Calculations on a sheet of PbBi2Po4 (space group R-3m) (2 layers) with r²SCAN+rVV10 yield a mean electron effective mass of 0.06 electron masses. Calculations on BeZn3S4 (space group P-43m) with AM05+U yield a mean electron effective mass of 0.47 electron masses. Calculations on Pt3S8Sn (space group No. 10) with HSE12s yield a mean electron effective mass of 0.49 electron masses. Calculations on Hf4S5Se5Zr (space group No. 8) with r²SCAN+rVV10 (remark: doubtful) yield a mean electron effective mass of 0.58 electron masses. With HSE06, we obtain for Br12CsPb4Rb3 (space group No. 229) a mean electron effective mass of 0.22 electron masses. Calculations on S3TeZn4 (space group No. 121) with PBEsol yield a mean electron effective mass of 0.15 electron masses. Calculations on GeN4SiSn2 (space group No. 8) with r2SCAN yield a mean electron effective mass of 0.29 electron masses. With AM05, we obtain for Al2MgS2Se2 (space group No. 5) a mean electron effective mass of 0.22 electron masses.